First-principles data

CaPd12B4 (Im-3, cubic)
functional: DFT-r2SCAN
V/N: 14.2 Å³ per atom

Ti4C2AsS (P-6m2, hexagonal)
functional: DFT-r2SCAN
EFG Vzz (S): 2.16 ×10²¹ V/m²
electric field gradient asymmetry η at the sulfur nucleus: 0.00
absolute value of the nuclear quadrupole coupling constant of sulfur: 3.62 MHz
S NQR frequency ν_NQR (highest line): 1.81 MHz